[r²SCAN+rVV10, for the best-conducting or the mean polarisation] tetragonal Ti3Te2 (No. 139) (remark: above a zero of ε1 at 0.44 eV that is too damped to count): first plasmon energy Ep (best-conducting or mean polarisation) = 17.88 eV
[r²SCAN+DMFT at 600 K with a fixed double counting, paramagnetic, from the conductivity under 0.5 eV] Tb3Co2Zn3 (Cmcm), double counting: fixed, bands: r2scan, kelvin: 600, wavelength: 5000: DMFT plasma energy from the partial conductivity sum rule with a cutoff of 0.5 eV = 4.20 eV
[r²SCANh, of the electrons alone, at long wavelengths] orthorhombic Cs3IO5 (No. 63): birefringence magnitude = 0.043, refraction index = 1.680
[DD-r²SCANH with spin-orbit coupling] HfO2 (Pca21): Eg^dir − Eg (DD-r2SCANH) = 0.28 eV
[Boltzmann equation in r²SCAN, with Sr's mass set to 24.3] monoclinic SrTi(PO4)2 (No. 15), temperature: 300, grain: 20, mass of: Sr, mass: 24.3: directionally averaged κL at 300 K from the r2SCAN phonon BTE with one element's mass altered = 3.53 W m⁻¹ K⁻¹, maximum directional κL at 300 K from the r2SCAN phonon Boltzmann transport equation with one element's mass modified = 5.00 W m⁻¹ K⁻¹, r2SCAN BTE phonon thermal conductivity κph in the direction of poorest heat conduction at 300 K, with one element assigned a different mass = 2.19 W m⁻¹ K⁻¹, κ_lat anisotropy ratio (max/min) at 300 K from the r2SCAN phonon BTE with mass substitution on a single element = 2.28, direction-averaged κL at 300 K without isotope scattering (r2SCAN phonon BTE, modified atomic mass for one element) = 3.53 W m⁻¹ K⁻¹, mean relative phonon linewidth at 300 K (BTE, r2SCAN, one element's mass changed) = 2.42 %
[PBEsol] La4Cu (I4/m), (310) surface: vacuum work function = 3.13 eV
[r²SCAN] Ca2La2MgTi3O12 (P1): V/N = 11.7 Å³ per atom
[anisotropic Eliashberg theory in r²SCAN] tetragonal TiZn2Ge (No. 123): superconducting transition temperature from anisotropic Eliashberg theory in r2SCAN, including any correction for spin-orbit coupling = 0.0 K
[r²SCAN+rVV10] triclinic VS2Br2 (No. 2): ΔHf = -0.82 eV atom⁻¹
[r²SCAN, with independent particles] orthorhombic SmPdGa (No. 62): extinction coefficient κ of the film at a wavelength of 193 nm = 1.64, n_film(193 nm) = 1.25
[r²SCAN+rVV10] trigonal GST: magnetic moment per atom = 0.00 μ_B/atom
[Boltzmann equation in r²SCAN, with Mg's mass set to 112.4] spinel MgRh2O4, temperature: 300, mass of: Mg, mass: 112.4: relative coherence contribution to the lattice thermal conductivity at 300 K (BTE, r2SCAN, one element's mass changed) = 1.00 %, 4-phonon to total scattering rate ratio τ_4ph⁻¹/τ_tot⁻¹ for heat-carrying modes with one element's mass rescaled (phonon BTE, r2SCAN, 300 K) = 4.0 %, phonon mean free path at 50% cumulative lattice thermal conductivity at 300 K (BTE, r2SCAN, one element's mass changed) = 118.7 nm, lattice thermal conductivity along the a axis at 300 K from the Boltzmann transport equation in r2SCAN with the atomic mass of one element changed = 40.51 W m⁻¹ K⁻¹, κl,b (300 K, BTE, r2SCAN, mass substitution on one element) = 40.51 W m⁻¹ K⁻¹, κL along c at 300 K (r2SCAN BTE, mass of one atomic species changed) = 40.51 W m⁻¹ K⁻¹
[r²SCAN] (1 0 0)-oriented tetragonal ScHf5Si4 surface (No. 83): vacuum work function = 3.55 eV
[r²SCAN] Ba2InSbO6 (Fm-3m): theoretical density = 7.08 g cm⁻³, energy relative to competing phases = -73 meV/atom, crystal binding energy relative to isolated atoms = 5.02 eV atom⁻¹; vs lab value: Ba2InSbO6 (tetragonal): density = 7.33 g/cm³
[strained cells' levels (r²SCAN, without spin-orbit coupling)] rhombohedral MgZnTeSe (No. 160): hole deformation potential = 2.9 eV
[r²SCAN+DMFT at 600 K with a fixed double counting, paramagnetic, from the conductivity under 0.5 eV] tetragonal Mn3Co4Ge (No. 139): DMFT plasma energy from the partial conductivity sum rule with a cutoff of 0.5 eV = 3.61 eV
[HSE06] orthorhombic calcium zinc arsenate hydroxide (No. 19): BTE-calculated a-axis lattice thermal conductivity κL at T = 300 K at the HSE06 level = 1.49 W m⁻¹ K⁻¹, κph,b (300 K, HSE06 BTE) = 1.22 W m⁻¹ K⁻¹, c-axis κl at T = 300 K obtained by solving the BTE at the HSE06 level = 1.46 W m⁻¹ K⁻¹, phonon mean free path at 50% cumulative lattice thermal conductivity at 300 K (BTE, HSE06) = 9.9 nm, average isotopically pure lattice thermal conductivity at 300 K (BTE, HSE06) = 1.40 W m⁻¹ K⁻¹, four-phonon scattering fraction for heat-carrying phonons at 300 K (BTE, HSE06) = 13.2 %
[r²SCAN] Sc3Hf3N5 (C2/m): magnetic moment per atom = 0.00 μ_B/atom
[r²SCAN] trigonal K2PtC2 (No. 164): magnetic moment per atom = 0.00 μ_B/atom
[r²SCAN+U] β-copper niobate: calculated EP at the smallest direct gap = 0.02 eV, calculated energy of the absorption threshold above the fundamental gap = 0.09 eV, 589 nm birefringence = 0.105, RI at 589 nm = 2.57
[r²SCAN] cubic Y6Al2O (No. 225): ΔHf = -0.86 eV atom⁻¹
[rev-vdW-DF2] α-Sm (R-3m) (remark: 4f moments left out): magnetic moment per atom = 0.00 μ_B/atom
[r²SCAN] (10-10)-oriented hexagonal Ca2Zn3Al6 surface (No. 189): vacuum work function = 3.83 eV
[AMSET without the carriers' screening of phonons (r²SCAN's bands fitted to HSE06's, with spin-orbit coupling)] AlTaO4 (C2/m): polar optical phonon (POP) fraction of intrinsic hole scattering at 600 K = 97 %, thermoelectric power factor (PF) anisotropy ratio, best/worst axis, with hole doping optimized for the best axis (AMSET, T = 600 K) = 2.1, (S²σ)_max for hole doping along the highest-PF axis (AMSET, T = 600 K) = 3.7 μW/(cm K²), AMSET electrical conductivity at 600 K for a hole concentration of 10¹⁹ cm⁻³ = 1 S/cm, μp from AMSET at 600 K and 10¹⁹ holes/cm³ = 1 cm2/V·s